Computed values

compound; space group; theory; result
Cu1 Ge1 La1; I4₁md; r2SCAN; "lanthanum electric field gradient (Vzz) -6.23 ×10²¹ V/m²; asymmetry parameter of the electric field gradient at La 0.59; unsigned quadrupole coupling constant (QCC) of La 31.1 MHz; highest nuclear quadrupole resonance frequency of lanthanum 6.41 MHz; copper electric field gradient (Vzz) 9.28 ×10²¹ V/m²; asymmetry parameter of the electric field gradient at Cu 0.04"
Ca2Zn3In5; Ibam; r2SCAN; "calcium electric field gradient (Vzz) 1.03 ×10²¹ V/m²; asymmetry parameter of the electric field gradient at Ca 0.15; unsigned quadrupole coupling constant (QCC) of Ca 1.02 MHz; highest nuclear quadrupole resonance frequency of calcium 0.218 MHz"
Ag2 Pd2 Y3; Cmmm; r2SCAN; "palladium electric field gradient (Vzz) -12.5 ×10²¹ V/m²; asymmetry parameter of the electric field gradient at Pd 0.99; unsigned quadrupole coupling constant (QCC) of Pd 200 MHz; highest nuclear quadrupole resonance frequency of palladium 53.0 MHz; silver electric field gradient (Vzz) -7.42 ×10²¹ V/m²; asymmetry parameter of the electric field gradient at Ag 0.26"
La2Pd3Zn2; C2/m; r2SCAN; "lanthanum electric field gradient (Vzz) -5.32 ×10²¹ V/m²; asymmetry parameter of the electric field gradient at La 1; unsigned quadrupole coupling constant (QCC) of La 26.5 MHz; highest nuclear quadrupole resonance frequency of lanthanum 5.08 MHz; zinc electric field gradient (Vzz) 6.13 ×10²¹ V/m²; asymmetry parameter of the electric field gradient at Zn 0.19"
Al2 Ge1 Ru3; Cmmm; r2SCAN; "aluminum electric field gradient (Vzz) 0.35 ×10²¹ V/m²; asymmetry parameter of the electric field gradient at Al 0.98; unsigned quadrupole coupling constant (QCC) of Al 1.25 MHz; highest nuclear quadrupole resonance frequency of aluminum 0.330 MHz; germanium electric field gradient (Vzz) -2.44 ×10²¹ V/m²; asymmetry parameter of the electric field gradient at Ge 0.71"
As2 Hf6 Ru1; P6̄2m; r2SCAN; "ruthenium electric field gradient (Vzz) 18.2 ×10²¹ V/m²; asymmetry parameter of the electric field gradient at Ru 0.00; unsigned quadrupole coupling constant (QCC) of Ru 202 MHz; highest nuclear quadrupole resonance frequency of ruthenium 60.7 MHz; arsenic electric field gradient (Vzz) -3.03 ×10²¹ V/m²; asymmetry parameter of the electric field gradient at As 0.00"
Ti5Ta5Mo2; C2/m; r2SCAN; "molybdenum electric field gradient (Vzz) -1.46 ×10²¹ V/m²; asymmetry parameter of the electric field gradient at Mo 0.64; unsigned quadrupole coupling constant (QCC) of Mo 0.774 MHz; highest nuclear quadrupole resonance frequency of molybdenum 0.217 MHz"
Ag1 S1 Sb1; Pnma; r2SCAN+rVV10; "silver electric field gradient (Vzz) 7.97 ×10²¹ V/m²; asymmetry parameter of the electric field gradient at Ag 0.17; antimony electric field gradient (Vzz) 21.3 ×10²¹ V/m²; asymmetry parameter of the electric field gradient at Sb 0.92; unsigned quadrupole coupling constant (QCC) of Sb 280 MHz; highest nuclear quadrupole resonance frequency of antimony 75.1 MHz"
Co2 Ge2 Sm1; I4/mmm; r2SCAN; "cobalt electric field gradient (Vzz) 2.48 ×10²¹ V/m²; asymmetry parameter of the electric field gradient at Co 0.98; unsigned quadrupole coupling constant (QCC) of Co 25.2 MHz; highest nuclear quadrupole resonance frequency of cobalt 4.84 MHz; germanium electric field gradient (Vzz) 8.78 ×10²¹ V/m²; asymmetry parameter of the electric field gradient at Ge 0.07"
Ge3 Ru2 Tm3; Cmcm; r2SCAN; "ruthenium electric field gradient (Vzz) -6.08 ×10²¹ V/m²; asymmetry parameter of the electric field gradient at Ru 0.55; unsigned quadrupole coupling constant (QCC) of Ru 67.6 MHz; highest nuclear quadrupole resonance frequency of ruthenium 19.3 MHz"
C2 Nb4 Sb1 Sn1; P6̄m2; r2SCAN; "tin electric field gradient (Vzz) -26.1 ×10²¹ V/m²; asymmetry parameter of the electric field gradient at Sn 0.00; carbon electric field gradient (Vzz) 0.13 ×10²¹ V/m²; asymmetry parameter of the electric field gradient at C 0.00; antimony electric field gradient (Vzz) -17.1 ×10²¹ V/m²; asymmetry parameter of the electric field gradient at Sb 0.00"
Ge4 La1 Pt2 Sr1; Amm2; r2SCAN; "strontium electric field gradient (Vzz) 2.05 ×10²¹ V/m²; asymmetry parameter of the electric field gradient at Sr 0.21; unsigned quadrupole coupling constant (QCC) of Sr 15.2 MHz; highest nuclear quadrupole resonance frequency of strontium 2.52 MHz; lanthanum electric field gradient (Vzz) 3.85 ×10²¹ V/m²; asymmetry parameter of the electric field gradient at La 0.60"
CaAgZn11; C2/m; r2SCAN; "calcium electric field gradient (Vzz) -0.48 ×10²¹ V/m²; asymmetry parameter of the electric field gradient at Ca 0.70; unsigned quadrupole coupling constant (QCC) of Ca 0.471 MHz; highest nuclear quadrupole resonance frequency of calcium 0.096 MHz; silver electric field gradient (Vzz) -1.46 ×10²¹ V/m²; asymmetry parameter of the electric field gradient at Ag 0.04"
Zr3Rh2Sn3; P-62m; r2SCAN; "tin electric field gradient (Vzz) -10.5 ×10²¹ V/m²; asymmetry parameter of the electric field gradient at Sn 0.34"
Ca2 Ir1 O6 Y1; P2₁/c; r2SCAN; "calcium electric field gradient (Vzz) -2.50 ×10²¹ V/m²; asymmetry parameter of the electric field gradient at Ca 0.47; unsigned quadrupole coupling constant (QCC) of Ca 2.47 MHz; highest nuclear quadrupole resonance frequency of calcium 0.516 MHz; yttrium electric field gradient (Vzz) 2.26 ×10²¹ V/m²; asymmetry parameter of the electric field gradient at Y 0.71"
C3 Co3 V4 Zr2; C2/c; r2SCAN; "zirconium electric field gradient (Vzz) 4.44 ×10²¹ V/m²; asymmetry parameter of the electric field gradient at Zr 0.40; unsigned quadrupole coupling constant (QCC) of Zr 18.9 MHz; highest nuclear quadrupole resonance frequency of zirconium 5.51 MHz"
La1 Sn1 Ta1; P4/nmm; r2SCAN; "lanthanum electric field gradient (Vzz) -2.36 ×10²¹ V/m²; asymmetry parameter of the electric field gradient at La 0.00; unsigned quadrupole coupling constant (QCC) of La 11.7 MHz; highest nuclear quadrupole resonance frequency of lanthanum 2.51 MHz; tantalum electric field gradient (Vzz) 6.71 ×10²¹ V/m²; asymmetry parameter of the electric field gradient at Ta 0.00"
Ag1 Cl6 Pb1 Rb2; P2₁/c; r2SCAN+rVV10; "rubidium electric field gradient (Vzz) 1.59 ×10²¹ V/m²; asymmetry parameter of the electric field gradient at Rb 0.56; unsigned quadrupole coupling constant (QCC) of Rb 5.12 MHz; highest nuclear quadrupole resonance frequency of rubidium 2.69 MHz"
Cl3 Mo1 Se1; C2/c; r2SCAN+U+rVV10; "molybdenum electric field gradient (Vzz) -4.78 ×10²¹ V/m²; asymmetry parameter of the electric field gradient at Mo 0.59; unsigned quadrupole coupling constant (QCC) of Mo 2.54 MHz; highest nuclear quadrupole resonance frequency of molybdenum 0.721 MHz; selenium electric field gradient (Vzz) 27.4 ×10²¹ V/m²; asymmetry parameter of the electric field gradient at Se 0.22"
Ga2TeSeS; Cc; r2SCAN+rVV10; "tellurium electric field gradient (Vzz) -23.0 ×10²¹ V/m²; asymmetry parameter of the electric field gradient at Te 0.44; selenium electric field gradient (Vzz) -19.9 ×10²¹ V/m²; asymmetry parameter of the electric field gradient at Se 0.15; sulfur electric field gradient (Vzz) -14.0 ×10²¹ V/m²; asymmetry parameter of the electric field gradient at S 0.61"
H5 La1 Pt1; C2/c; r2SCAN; "lanthanum electric field gradient (Vzz) -10.5 ×10²¹ V/m²; asymmetry parameter of the electric field gradient at La 0.35; unsigned quadrupole coupling constant (QCC) of La 52.3 MHz; highest nuclear quadrupole resonance frequency of lanthanum 11.1 MHz"
F6 Rb2 Ti1; P6₃mc; r2SCAN; "titanium electric field gradient (Vzz) 0.71 ×10²¹ V/m²; asymmetry parameter of the electric field gradient at Ti 0.00; unsigned quadrupole coupling constant (QCC) of Ti 4.26 MHz; highest nuclear quadrupole resonance frequency of titanium 0.913 MHz"
Sc3Ni8Rh; R3m; r2SCAN; "rhodium electric field gradient (Vzz) 0.41 ×10²¹ V/m²; asymmetry parameter of the electric field gradient at Rh 0.00"
O24 P6 Sb3 Ti1; R3; r2SCAN+U; "titanium electric field gradient (Vzz) -1.20 ×10²¹ V/m²; asymmetry parameter of the electric field gradient at Ti 0.00; unsigned quadrupole coupling constant (QCC) of Ti 7.15 MHz; highest nuclear quadrupole resonance frequency of titanium 1.53 MHz"
Co1 Fe2 Ni6 Y3; R3̄m; r2SCAN; "iron electric field gradient (Vzz) -5.62 ×10²¹ V/m²; asymmetry parameter of the electric field gradient at Fe 0.00; cobalt electric field gradient (Vzz) -0.90 ×10²¹ V/m²; asymmetry parameter of the electric field gradient at Co 0.00; unsigned quadrupole coupling constant (QCC) of Co 9.17 MHz; highest nuclear quadrupole resonance frequency of cobalt 1.97 MHz"
Br8 Pb2 Pu1 Rb1; P2/m; r2SCAN+U; "rubidium electric field gradient (Vzz) 1.43 ×10²¹ V/m²; asymmetry parameter of the electric field gradient at Rb 0.72; unsigned quadrupole coupling constant (QCC) of Rb 4.60 MHz; highest nuclear quadrupole resonance frequency of rubidium 2.49 MHz; lead electric field gradient (Vzz) -8.76 ×10²¹ V/m²; asymmetry parameter of the electric field gradient at Pb 0.62"
Co1 K3 O3; P6₃/m; r2SCAN+U; "potassium electric field gradient (Vzz) 4.05 ×10²¹ V/m²; asymmetry parameter of the electric field gradient at K 0.24; unsigned quadrupole coupling constant (QCC) of K 5.90 MHz; highest nuclear quadrupole resonance frequency of potassium 2.98 MHz; cobalt electric field gradient (Vzz) 11.1 ×10²¹ V/m²; asymmetry parameter of the electric field gradient at Co 0.00"
NiRuSbO6; P-31c; r2SCAN+U; "nickel electric field gradient (Vzz) -0.46 ×10²¹ V/m²; asymmetry parameter of the electric field gradient at Ni 0.43; unsigned quadrupole coupling constant (QCC) of Ni 1.81 MHz; highest nuclear quadrupole resonance frequency of nickel 0.931 MHz; ruthenium electric field gradient (Vzz) 1.98 ×10²¹ V/m²; asymmetry parameter of the electric field gradient at Ru 0.07"
As1 Ba2 Mg1 Sb1; Cmc2₁; r2SCAN+rVV10; "magnesium electric field gradient (Vzz) 0.80 ×10²¹ V/m²; asymmetry parameter of the electric field gradient at Mg 0.54; unsigned quadrupole coupling constant (QCC) of Mg 3.87 MHz; highest nuclear quadrupole resonance frequency of magnesium 1.10 MHz; antimony electric field gradient (Vzz) -8.72 ×10²¹ V/m²; asymmetry parameter of the electric field gradient at Sb 0.14"
NpTe2Br2; C2/m; r2SCAN+rVV10; "bromine electric field gradient (Vzz) -8.82 ×10²¹ V/m²; asymmetry parameter of the electric field gradient at Br 0.93; unsigned quadrupole coupling constant (QCC) of Br 65.8 MHz; highest nuclear quadrupole resonance frequency of bromine 37.4 MHz"
As1 K1 Na2 S4; I4̄2m; r2SCAN+rVV10; "sulfur electric field gradient (Vzz) 22.1 ×10²¹ V/m²; asymmetry parameter of the electric field gradient at S 0.02; unsigned quadrupole coupling constant (QCC) of S 37.1 MHz; highest nuclear quadrupole resonance frequency of sulfur 18.5 MHz"
Al1 Ga3 Ni3 Pd1; R3; r2SCAN; "aluminum electric field gradient (Vzz) -2.11 ×10²¹ V/m²; asymmetry parameter of the electric field gradient at Al 0.00; unsigned quadrupole coupling constant (QCC) of Al 7.49 MHz; highest nuclear quadrupole resonance frequency of aluminum 2.25 MHz"